Computed values

Task: estimate the one-shot HSE06 on r²SCAN+rVV10 orbitals and geometries result for a freestanding (111) membrane of 2 cation layers taken from the rhombohedral R3 polymorph of HfO₂ (indexing cell: 5.1 × 5.1 × 5.1 Å, surfaces: bare, face naming: by as-cut polarization) (remark: not checked against measurements; the film left that phase as it relaxed, and what it became depends on the search).
Answer: excess energy per surface area (mean of both faces, relative to the crystal) 0.998 J/m² and energy relative to the bulk monoclinic (P21/c) phase 896.9 meV per cation